{"formula": "TiCoSi", "sg": "Pnma, #62", "case": "(100) facet, slab thickness = 9.1 Å", "xc": "r2SCAN", "calculated band gap [eV]": 0.00}
{"formula": "ThHfPd6", "sg": "P63/mmc, #194", "xc": "rSCAN", "electronic density of states near the Fermi level (within about 0.4 eV) [states/eV per atom]": 0.220}